Calculated properties

compound & symmetry & method & volume [Å³/atom] \\
\hline
monoclinic ScCu$_{2}$InO$_{4}$ & P2/m, No. 10 & vdW-DF-C09 & 13.3 \\